DFT results

Cd$_2$BeO$_3$ [Imm2]
functional: PET-OMat-S (machine-learned potential)
bulk elastic modulus: 111 GPa

CoTiSi [P4/nmm]
functional: DFT-PBEsol
bulk elastic modulus: 184 GPa

KLi2AsS4 [I-42m]
functional: PET-MAD-S 1.6 (machine-learned potential)
bulk elastic modulus: 30 GPa

AlIn$_3$As$_2$Sb$_2$ [P3m1]
functional: DFT-PBEsol
bulk elastic modulus: 50 GPa